crystal, case, functional, remark, result
AlCl3/α-cristobalite SiO2(101) with 4.9 OCH3 nm⁻², "non-dissociative adsorption, θ = 0.61 nm⁻²", HSE06-D3//r²SCAN+rVV10, "not checked against measurements; at best metastable, as a reacted form is lower in r2SCAN+rVV10", adsorption energy relative to ½ Al2Cl6 -0.92 eV
atomic O on the Ir(111) surface, "1.7 O atoms/nm², most stable site", RPBE on rescaled rev-vdW-DF2 geometries, the same calculation in rev-vdW-DF2 missed its lab check on pure metals, adsorption energy of O relative to H2O(g) − H2(g) (negative = exothermic) 0.81 eV
"BH3 on θ = 0.25 ML O (hcp hollows, 2×2) on Ru(0001)", "non-dissociative adsorption, θ = 0.99 nm⁻²", RPBE, "not checked against measurements; at best metastable, as a reacted form is lower in r2SCAN+rVV10", adsorption energy relative to ½ B2H6 -0.65 eV
clean 2×1 Si(001) with all top-layer sites occupied by germanium, "reaction Sb2(g) → Sb2* (adsorption of a growth species), cell cross-section 2.36 nm² parallel to the surface", r²SCAN+rVV10, not checked against measurements, adsorption energy E_ads (negative if bound) -3.69 eV